First-principles data

| compound | symmetry | method | vib. free energy (50 K) [meV per atom] | vib. free energy (100 K) [meV per atom] | vib. free energy (200 K) [meV per atom] | vib. free energy (298 K) [meV per atom] | vib. free energy (600 K) [meV per atom] | vib. free energy (1000 K) [meV per atom] |
|---|---|---|---|---|---|---|---|---|
| thallium tin sulfide (Tl2Sn2S3) | C2/c | r2SCAN+rVV10 | 21 | 12 | -18 | -60 | -232 | -520 |
| cesium vanadium fluoride (Cs2VF6) | Immm | r2SCAN+U | 42 | 36 | 15 | -15 | -148 | -382 |